Simulation summary

Crystal  System  Functional  Remark  Infrared intensity (per cell, field normal to the surface) [km/mol]
otherwise H-covered Si(111)  band of the antisymmetric deformation of BH3 bonded to Si (the lower in wavenumber of 2 such; one mode per cell) at the reacting site after the step B2H6(g) → BH3* + BH3(g) (at two neighbouring top atoms (bare Si and bare Si)), 1.2 nm² cell  r²SCAN+rVV10  not checked against measurements; the product may have lower forms  3.9
(101) face of α-cristobalite SiO2 bearing 2.4 –OSi(CH3)3 and 2.4 –OH groups per square nanometer  band of the rock of CH3 bonded to Si (mixed with the motion of the slab's own bonds; 4 modes per cell) at the reacting site before the step O-H* + SiMe3(NMe2) → O-SiMe3* + HNMe2, computational cell 1.6 nm² in area  rev-vdW-DF2  not checked against measurements; one of several forms of this termination; less sure, as it couples to atoms that were held  55
bare (0001) surface of β-Si3N4  band of the symmetric C-H stretch of CH3 bonded to N (one mode per cell) at the reacting site after the step SiMe3(NMe2) → SiMe3* + NMe2*, computational cell 1.5 nm² in area  DFT (PBEsol)  not checked against measurements; the product may have lower forms  53